α-cristobalite SiO2(101) with 4.9 single silanols per nm², reaction Sn-O-H* + SiMe3(NMe2) → Sn-O-SiMe3* + HNMe2 (next cycle's ligand exchange; following O-H* + SnCl4 → O-SnCl3* + HCl and then O-SnCl3* + H2O → O-SnCl2(OH)* + HCl and then O-SnCl2(OH)* + H2O → O-SnCl(OH)2* + HCl and then O-SnCl(OH)2* + H2O → O-Sn(OH)3* + HCl; the grafted Sn is bonded to one O and one OH of the surface), 1.63 nm² cell by RPBE//r2SCAN+rVV10 (remark: not checked against measurements; the reference surface relaxed to a lower form; the starting fragment isn't quite the equation's) → final-state energy with the by-product desorbed, referenced to the isolated reactants -0.38 eV, energy of reaction with all products still adsorbed, relative to the isolated reactants -0.06 eV, desorption energy of the gas-phase product -0.32 eV
interstitial Ge in porous organosilicate glass (SiCOH) (methyl:Si ratio 2:3), mean over the most stable site of each cell by DD-PBE0 on r2SCAN geometries (remark: not checked against measurements; the glass is a bond-switching model) → transition level ε(1+/2+) measured from the VBM 4.22 eV, transition level ε(0/1+) measured from the VBM 4.36 eV
Al₀.₂₅Ga₀.₇₅N coherently grown on (0001)-oriented GaN, Ga atom (bonded to 1 H at 1.83 Å and 4 N at 1.97 to 2.03 Å; bonded to the added H; 6.1 Å into the GaN from the interface at the Ga face (0001) of GaN) at interstitial H (charge -1; 5.5 Å into the GaN from the interface at the Ga face (0001) of GaN) in a stack by HSE06 ΔSCF (remark: atoms' shifts narrowly missed their lab check; one small model of the interface; the alloy is an ordered stand-in) → Ga 2p core-level shift relative to the mean binding energy inside defect-free GaN -0.70 eV
W-doped cubic SrTiO₃ (Pm-3m) with 6.25% of the Ti sites substituted (1.0×10²¹ cm⁻³), periodic dopants in charge state q = 0, undoped lattice parameters from r2SCAN, w/o SOC by r2SCAN (remark: not checked against measurements) → relative band velocity at E_F (doped/undoped, with the dopant-array band-folding correction) 1.02, Bloch spectral weight of the unfolded band at the Fermi level E_F 75 %, W band character at E_F 8.5 %, projected weight of the undoped band on the atom to be replaced, at the Fermi surface 6.1 %
diffusion of the pair of substitutional S and a vacancy on Si sites along the (011) twin boundary in C54 TiSi2, with a the shortest axis and c the longest by RPBE (remark: not checked against measurements) → activation energy for migration along [100] 1.49 eV, activation energy for migration along [01-1] 1.49 eV, lowest activation energy for migration along the boundary minus that in the bulk 0.61 eV, migration barrier in the easiest direction minus the bulk's, plus the segregation energy 0.01 eV
WSe₂, Se PKA, 2H stacking, PKA with 3 bonded W, 150-atom cell, 0 K, lattice from r2SCAN+rVV10, launched along [-0.11 -0.89 1 -0.55] (104° from a bonded neighbour), path 1.2 Å from the Se atom 4.9 Å in front, one trajectory with 11.9 eV recoil energy by r2SCAN molecular dynamics (remark: may be off, as a trajectory didn't conserve energy well) → excess potential energy over the defect-free crystal at t = 7.21 fs 0.74 eV, excess potential energy over the defect-free crystal at t = 9.37 fs 1.13 eV, excess potential energy over the defect-free crystal at t = 13.8 fs 2.03 eV, excess potential energy over the defect-free crystal at t = 18.44 fs 2.98 eV, excess potential energy over the defect-free crystal at t = 28.54 fs 4.86 eV, excess potential energy over the defect-free crystal at t = 43.22 fs 6.80 eV
a-In–Ga–Zn–O with cation ratio In:Ga:Zn = 4:1:1, O atom (bonded to 1 In, 1 Ga and 1 Zn; 3.22 Å from the defect) at an O vacancy holding two H (charge 0; as two H on metals; the missing O was bonded to 3 In and 1 Zn; nearest metals In at 2.2 Å, Zn at 2.2 Å, In at 2.3 Å, In at 2.5 Å and Ga at 3.2 Å) by HSE06 on r2SCAN geometries (remark: such values missed their lab check; a learned potential made the glass) → nuclear quadrupole coupling constant C_Q of ¹⁷O 5.27 MHz
a-In–Ga–Zn–O with cation ratio In:Ga:Zn = 3:2:1, Zn atom (bonded to 5 O; 3.75 Å from the defect) at an O vacancy (charge 0; the missing O was bonded to 1 In, 1 Ga and 2 Zn; nearest metals Ga at 1.7 Å, Zn at 2.0 Å, In at 2.4 Å, Zn at 2.5 Å and Ga at 3.2 Å) by HSE06 on r2SCAN geometries (remark: such values missed their lab check; a learned potential made the glass) → ⁶⁷Zn quadrupolar coupling constant C_Q -8.0 MHz
C in Fd-3m, complex formed by interstitial C and a Sn substitutional, charge -2, Cs symmetry, local vibrational mode: the 5th highest of 6 found about its light atoms, mostly of atoms other than the defect's C by r2SCAN (remark: the defect has a further local mode, which wasn't calculated) → fractional contribution of a nearby carbon atom to the kinetic energy of the mode (3rd highest of 3 such contributions) 0.02
amorphous Al₂O₃ on an amorphous InGaZn₄O₇ substrate, Zn atom (bonded to 1 N at 1.88 Å and 2 O at 1.96 to 2.11 Å; bonded to the added N; 2.8 Å into the amorphous InGaZn4O7 from the interface) at an O vacancy with added N (charge -1; 2.1 Å into the amorphous InGaZn4O7 from the interface) in a stack by PBEsol ΔSCF on HSE06 geometries (remark: atoms' shifts narrowly missed their lab check; one small model of the interface) → Zn 2p chemical shift from the average binding energy in the bulk-like region of the amorphous InGaZn₄O₇ in the absence of the defect -0.33 eV, initial-state component of the Zn 2p binding-energy shift, referenced to the average peak position inside the pristine a-InGaZn₄O₇ -0.15 eV, screening contribution to the Zn 2p binding-energy shift with respect to the average inside the a-InGaZn₄O₇ without the defect -0.18 eV
bare Ge(100), with buckled dimers (p(2×2)), reaction SiH3* → SiH2* + H* (further dissociation; following SiH3(NiPr2) → SiH3* + NiPr2*; the grafted Si is bonded to one Ge of the surface), surface cell area 1.28 nm² by transition-state theory on RPBE//r2SCAN+rVV10 (remark: not checked against measurements; a lower path may exist; a spin crossing wasn't calculated; a structure isn't fully relaxed; its electronic state is in doubt) → log10(k/s⁻¹) at 100 °C -4.0, log10(k/s⁻¹) at 200 °C -0.4, log10(k/s⁻¹) at 300 °C 2.0, log10(k/s⁻¹) at 400 °C 3.7
unsupported 6-cation-layer Hf₀.₅Zr₀.₅O₂ (101) slab cleaved from the tetragonal P42/nmc phase, indexing cell 3.6 × 3.6 × 5.2 Å, Hf–Zr alternating-plane order, bare faces, 2 Sc-for-Hf and 1 O vacancy per 45 Å² cell, dopants in the second cation layer from the surface by one-shot HSE06 on r2SCAN+rVV10 orbitals and geometries (remark: not checked against measurements; the doped film is only metastable; the k-mesh can miss a band edge) → ionisation energy I for the face near the dopant sites 6.92 eV, E_vac − E_VBM at the far surface 7.89 eV, electron affinity (E_vac − E_C), near-dopant face 1.44 eV, electron affinity χ on the far side of the film 2.42 eV, calculated energy gap (counting any surface states) 5.47 eV
CH3CHOH adsorbed on Mo(110) precovered with 2.3 acac per nm², 1.75 nm² cell, acac: acetylacetonate by RPBE//rev-vdW-DF2 (remark: the same calculation in rev-vdW-DF2 missed its lab check on clean surfaces; the layer has a lower arrangement that the search missed) → formation energy E_f with respect to gaseous CH₄, H₂O and H₂ 3.00 eV
HfO2 in P42/nmc, interstitial Co by r2SCAN (remark: a lower state may be missing) → number of unpaired electrons per defect of charge 0 1, number of unpaired electrons per defect of charge -1 0.0, number of unpaired electrons per defect of charge -3 0.0
clean Co(0001), surface Co atom (bonded to 9 Co, and to Br of the adsorbate; level with the adsorbate-free surface's top heavy atom; one of 8 alike) beside reacted SiBr4 (split into BrSi (on Co) and 3 × Br (on Co)), 1.19 nm⁻² coverage by RPBE ΔSCF on r2SCAN+rVV10 geometries (remark: its lab check passed, but had no case like this; other products may be lower; about the mean of a spin-split line) → Co 2p3/2 relative binding energy (substrate line set to zero) -0.19 eV
otherwise clean InP(111)A-2x2, reaction C2H5* → H* + C2H4(g) (β-hydride elimination; the group's β H atom goes to a surface P atom that is bonded to its site) at two bonded surface atoms (In-C2H5 and bare P), surface cell area 1.80 nm² by rev-vdW-DF2//r2SCAN+rVV10 (remark: not checked against measurements; its electronic state is in doubt) → energy barrier 1.24 eV
an O vacancy with added H near the interface of monoclinic HfO2(001) on amorphous SiO2, 0.8 Å into the monoclinic HfO2 from interface 2 by HISS (remark: one site in one model; the defect moves or rebonds away from this site; the passivant doesn't stay bonded at the defect; includes a wider rearrangement of the stack; its depth differs with its charge; not checked against measurements) → passivation reaction energy (negative if exothermic) exchanging atoms with H2 molecules (Fermi level at mid-gap of monoclinic HfO2) -0.38 eV
amorphous Ga₂O₃, 108 O atoms, pristine structure from quench run 8 by r2SCAN with semicore states (remark: such values missed their lab check; a learned potential made the glass) → average magnitude of the ¹⁷O quadrupole coupling constant C_Q over all O atoms 5.17 MHz, average magnitude of C_Q(¹⁷O) for the 102 O atoms bonded to 3 metals 5.27 MHz, average magnitude of C_Q(¹⁷O) for the 5 O atoms bonded to 4 metals 2.99 MHz
RuCl₂(ads) → RuCl(ads) + Cl(ads) over Si-precovered (14.4 per nm²) Ru/Si-terminated RuSi(110) of the CsCl type, 0.97 nm² surface supercell by rev-vdW-DF2 (remark: the saddle has no imaginary mode on a rigid slab; a lower path, on which other bonds change too, may exist) → length of the breaking Ru-Cl bond in the transition state 2.61 angstrom, total net Bader charge of the adsorbed species in the TS geometry -1.45 e, zero-point vibrational energy correction to the forward reaction barrier -0.01 eV
the gas-phase oxidative addition Ir(CH2CHCH2)(CO)2 + SiH2Cl2 → Ir(CH2CHCH2)(SiH2Cl)Cl(CO)2 by ωB97X-D3(BJ) (remark: the path may end in a higher isomer of the product) → Hirshfeld charge at the Ir center of the product 0.13 e
Br(ads) on tetragonal MoSi₂(112) with Si termination and 12.1 O(ads) per nm² already present, 1.24 nm² surface supercell by rev-vdW-DF2 (remark: this method missed its lab check on clean surfaces; the surface itself rearranges; the layer rearranges into a higher form than its reference, and a lower one may exist; the layer has a lower arrangement that the search missed; may include a further rebuilding of the surface) → adsorption energy ΔE_ads (exothermic negative) -3.25 eV, change in adsorption energy relative to the clean surface (positive = weaker binding) 0.00 eV
bare Si(001)-2×1, band of the antisymmetric Ge-H stretch of GeH2 bonded to two Ge (one mode per cell) at the reacting site after the step Ge2H6(g) → Ge2H5* + H* (at neighbouring atoms of two dimers in one row (bare Si and bare Ge)), 2.4 nm² supercell by r2SCAN+rVV10 (remark: the product may have lower forms) → harmonic normal-mode frequency 2145 1/cm, anharmonic vibrational frequency in the Morse approximation 2067 1/cm, ω_harm (D in place of H) 1529 1/cm
monoclinic ZrO2 in P21/c, Si on Zr's site next to Ti on Zr's site, charge 0, atom: Ti with 7 O at 1.87 to 2.38 Å and 1 Si at 2.87 Å, part of the defect by r2SCAN → Ti Bader charge q (ground state) 2.29 e
originally adsorbate-free amorphous InGaZnO₄ following an uptake of 7.7 HCl per nm², surface unit cell of 1.16 nm² by r2SCAN+rVV10 (remark: a rebuilt layer, which a real surface needn't reach; from a provisional projection; one patch of a glass that a learned potential made) → mean ICOHP of the intact back bonds to Ga, In, Zn before the modification (surface O bonded to 1 H of the added atoms) -4.59 eV, mean ICOHP of the intact back bonds to Ga, In, Zn after the modification (surface O bonded to 1 H of the added atoms) -3.76 eV
indium gallium oxide (amorphous, 1 In per 2 Ga), O atom (bonded to 1 In and 2 Ga; 2.84 Å from the defect) at an O vacancy holding one H (charge +1; as H on metal; the missing O was bonded to 1 In and 2 Ga; nearest metals Ga at 1.7 Å, In at 2.0 Å, Ga at 2.6 Å, Ga at 3.3 Å and In at 3.4 Å) by LAK on r2SCAN geometries (remark: such values missed their lab check; a learned potential made the glass) → nuclear quadrupole coupling constant C_Q of ¹⁷O 4.96 MHz
elementary step NH₃* + Cl* → NH₂* + HCl* on Si/Ti-terminated Ti₅Si₃(0001) by rev-vdW-DF2 (remark: the program warned about an electronic state) → length of the breaking N-H bond in the transition state 2.08 angstrom, H-Cl bond length in the transition state (forming bond) 1.31 angstrom, magnitude of the imaginary frequency at the transition state in the rigid-slab approximation 405 1/cm, total net Bader charge of the adsorbed species in the TS geometry -0.71 e, zero-point vibrational energy correction to the forward reaction barrier -0.20 eV
6-coordinate surface site on α-AlF₃(01-12), ligand transfer F* + BBr3 → Br* + BFBr2, which hands Br to a top Al atom (originally bonded to 6 F), surface unit cell of 1.92 nm² by HSE06-D3(BJ)//r2SCAN+rVV10 (remark: not checked against measurements) → adsorption energy before reaction (negative if bound) -1.09 eV, energy change of reaction, separated reactants to products after desorption -0.37 eV, energy of the adsorbed products relative to the separated reactants, before desorption -1.37 eV, product desorption energy 1.00 eV
clean W(100), one impact of a neutral 25 eV He atom, normal incidence, impact line 1.63 Å from a top W atom and 1.06 Å from another W atom 1.5 Å below the top, slab at 0 K by RPBE on r2SCAN geometries (remark: not checked against measurements; a longer run might end differently; the slab is thin for this impact; one trajectory, not a mean) → net energy change after the He impact: relaxed slab with the He plus whatever left it at rest, minus pristine slab plus free He 6.19 eV
gaseous SiMeF, name: fluoro(methyl)silicon by binary-encounter-Bethe (BEB) theory on G0W0 levels//ωB97X-D3(BJ) (remark: this method missed its lab check) → maximum total EI cross section 7.48 Å²
the gas-phase dissociative electron attachment e⁻ + TeH(OtBu) → TeH + OtBu⁻ by r2SCAN-D4//ωB97X-D3(BJ) (remark: not checked against measurements) → thermochemical threshold at 0 K 0.21 eV
Ti substituting for Al at the Σ11 (113)[1-10] symmetric tilt grain boundary in L12 Al3Sc, substituting on the most compressed Al site, one solute atom per 1.11 nm² by r2SCAN (remark: not checked against measurements) → impurity segregation energy with respect to a substitutional lattice site in bulk Al₃Sc (negative if bound) 0.11 eV
gallium zinc oxide (amorphous, 1 Ga per 1 Zn), Ga atom (bonded to 4 O; to 5 O without the defect; 2.40 Å from the defect) at an O vacancy (charge 0; the missing O was bonded to 3 Ga; nearest metals Ga at 1.6 Å, Ga at 1.7 Å, Ga at 2.4 Å, Zn at 3.0 Å and Zn at 3.4 Å) by r2SCAN (remark: such values missed their lab check; a learned potential made the glass) → nuclear quadrupole coupling constant C_Q of ⁷¹Ga 38.8 MHz, η (EFG) 0.42